Computed values

alpha-Al2O3, Si_Al, charge 0, spin 1/2, about C3 symmetry, nucleus: Al with 6 O at 1.92 Å, 2.81 Å from the atom with the most spin
functional: PBEsol on HSE06 geometries
remark: this charge is never the stable one; the isotropic part lacks core polarization
²⁷Al isotropic hyperfine coupling constant: -8.54 MHz
axial part b of the aluminum-27 hyperfine interaction (A∥ = A_iso + 2b): 0.81 MHz

AlN, C_Al, charge +2, spin 1/2, about Cs symmetry, nucleus: Al with 4 N at 1.85 to 2.04 Å, 5.15 Å from the atom with the most spin, mean of 2 alike
functional: PBEsol on HSE06 geometries
remark: the isotropic part lacks core polarization
²⁷Al isotropic hyperfine coupling constant: -1.75 MHz
axial part b of the aluminum-27 hyperfine interaction (A∥ = A_iso + 2b): 0.23 MHz